{"formula": "BN", "sg": "F-43m", "case": "C on B's site next to C on B's site, charge 0, C2v symmetry, atom: the other of the defect's two C, with 3 N and 1 C as neighbours", "xc": "HSE06 at r2SCAN's lattice", "largest wavenumber from the one-atom partial Hessian (rest of the lattice frozen) [cm⁻¹]": 1095}
{"formula": "m-zirconium(IV) oxide", "case": "silicon dopant on a zirconium site complexed with a carbon dopant on an oxygen site, charge +3, at a 3-fold site of O, C1 symmetry, atom: the defect's C, with 2 O, 1 Si and 1 Zr as neighbours", "xc": "r2SCAN meta-GGA", "largest wavenumber from the one-atom partial Hessian (rest of the lattice frozen) [cm⁻¹]": 1055, "single-atom vibrational frequency along the axis of intermediate stiffness with all other atoms frozen [cm⁻¹]": 913, "single-atom vibrational frequency in the softest direction with all other atoms frozen [cm⁻¹]": 567}